Simulation summary

| Crystal | Symmetry | System | Functional | Remark | Result |
|---|---|---|---|---|---|
| BaCuZn2 | R-3m | - | GGA-PBEsol | - | electronic DOS in a window of about ±0.4 eV centered on the Fermi energy 0.635 states/eV per atom |
| intermetallic TiNb2Ru3 | No. 164 | - | r2SCAN+D3(BJ) | - | electronic DOS in a window of about ±0.2 eV centered on the Fermi energy 1.220 states/eV per atom |
| hafnium zinc nitride (Hf3Zn3N) | No. 227 | substitutional Y on the Hf site (YHf), 1 in 12 | BEEF-vdW | doubtful: it includes the strain energy of another functional's geometry | substitution energy 0.26 eV |
| hafnium tantalum carbide (Hf5TaC6) | No. 12 | (010) face, 4.9 Å film | GGA-PBEsol | - | surface energy σ 3.88 J/m^2 |
| intermetallic Sc2HfZr4Ti | No. 123 | neutral vacant Zr site (VZr), 32-atom cell, from the pure elements | r2SCAN+D3(BJ) | doubtful: it includes the strain energy of another functional's geometry | formation enthalpy 2.21 eV |
| intermetallic ZrCuSn | No. 186 | neutral vacant Cu site (VCu), 36-atom cell | GGA-PBEsol | - | electronic DOS in a window of about ±0.4 eV centered on the Fermi energy 0.405 states/eV per atom |
| lead gold iodide (Pb2AuI7) | No. 2 | (100) face, 12.9 Å film | GGA-PBEsol | - | valence band maximum below the vacuum level 5.85 eV |
| intermetallic PtCuAl4 | No. 12 | (100) face, 20.2 Å film | TM | - | electronic DOS in a window of about ±0.2 eV centered on the Fermi energy 0.380 states/eV per atom |
| Ba3SiCl2 | No. 71 | - | GGA-PBEsol | - | compression modulus 24 GPa |
| C15 Al2Pu | - | - | AM05 | - | calculated energy separation between the highest filled and lowest empty states 0.031 eV |
| strontium lanthanum copper arsenide (SrLaCu2As2) | No. 164 | - | vdW-DF2 | - | electronic DOS in a window of about ±0.4 eV centered on the Fermi energy 0.341 states/eV per atom |
| CaY2Ag6 | P6/mmm | (10-10) surface, 21.0 Å film | r2SCAN meta-GGA | - | surface energy σ 1.09 J/m^2 |
| MgZrAu6 | C2/m | - | r2SCAN meta-GGA | - | unit-cell edge length a 9.131 Å; unit cell dimension b 4.207 Å; length of lattice vector c 8.341 Å |
| Ca5Mg | P4/mmm | - | GGA-PBEsol | - | minimum optical phonon frequency ω_min at the Γ point (imaginary modes negative) 73.88 cm⁻¹ |
| cobalt nickel telluride (CoNi2Te2) | No. 72 | (010) face, 10.4 Å film | r2SCAN+rVV10 | - | electronic DOS in a window of about ±0.2 eV centered on the Fermi energy 0.690 states/eV per atom |
| intermetallic Sr2Ir | No. 225 | (110) face, 7.6 Å film | r2SCAN+D3(BJ)-ATM | - | electronic DOS in a window of about ±0.2 eV centered on the Fermi energy 0.789 states/eV per atom |
| HgAg2SI2 | No. 36 | - | r2SCAN meta-GGA | - | shear modulus (VRH average) 6.28 GPa; E_Hill 17.45 GPa; Poisson's ratio (Hill) 0.389; longitudinal sound velocity vl (polycrystalline) 2.375 km s⁻¹; S-wave velocity of the polycrystalline material 1.013 km s⁻¹; Debye temperature derived from elastic moduli 107.6 K |
| calcium platinum phosphide (CaPt3P) | No. 107 | neutral vacant P site (VP), 25-atom cell, from the pure elements | HSE06 hybrid DFT | doubtful: it includes the strain energy of another functional's geometry | formation enthalpy 2.45 eV |
| Hg4SSe2Te | No. 121 | neutral interstitial H (H_i), 32-atom cell, from the pure elements | GGA-PBEsol | - | formation enthalpy 0.65 eV |
| Mg3Sn2ZnO6 | Pm | N substituting for O (next to 1 Mg and 3 Sn), 1 in 24 | rVV10 | - | unit-cell edge length a 3.755 Å; unit cell dimension b 4.204 Å; length of lattice vector c 10.13 Å; ⟨dNN⟩ (dopant site, 4-fold coordination) 2.201 Å; lattice volume change on a per-atom basis 0.054 % |
| La2Ca4As3O2 | No. 139 | (101) face, 4.4 Å film | HSE06 hybrid DFT | doubtful: it includes the strain energy of another functional's geometry | surface energy σ 0.74 J/m^2 |
| CoC4N2H4Cl2 | - | neutral C-on-Cl antisite in a sheet, 26-atom cell | GGA-PBEsol | doubtful | WF 3.96 eV |
| barium lanthanum telluride (BaLa3Te4) | No. 65 | - | GGA-PBEsol | - | electronic DOS in a window of about ±0.4 eV centered on the Fermi energy 0.604 states/eV per atom |
| Sc2AsSb | P4/mmm | - | r2SCAN meta-GGA | - | unit-cell edge length a 4.025 Å; length of lattice vector c 5.696 Å |
| Zn3HgS3Se | No. 156 | - | GGA-PBEsol | - | formation enthalpy -0.61 eV/atom |
| YSc2Pd4Zn | R-3m | (11-20) surface, 6.8 Å film | r2SCAN meta-GGA | - | electronic DOS in a window of about ±0.2 eV centered on the Fermi energy 0.604 states/eV per atom |
| Hf4ZrAl | P-6 | - | r2SCAN meta-GGA | - | electronic DOS in a window of about ±0.4 eV centered on the Fermi energy 0.749 states/eV per atom; mixing energy relative to Hf5Al and Zr5Al in the P-62m structure 3.493 meV per atom |
| iron metagermanate clinopyroxene | - | (001) face, 5.0 Å film | r2SCAN+rVV10 | - | largest local magnetic moment (spin contribution) 3.436 Bohr magnetons |
| ZrBrCl | No. 160 | - | r2SCAN+D3(BJ) | - | electron effective mass m* 0.70 m₀ |
| TiCr2 | Fd-3m | - | HSE06 hybrid DFT | - | electronic DOS in a window of about ±0.4 eV centered on the Fermi energy 0.380 states/eV per atom |
| barium copper bismuth selenide (BaCuBiSe3) | No. 11 | - | MACE-MPA-0+D3(BJ) (machine-learned potential) | without LO-TO splitting | highest optical phonon frequency at Γ 182 cm⁻¹ |
| intermetallic MnIr4 | No. 87 | - | HISS | not the ground state | magnetic moment 0.77 μ_B/atom |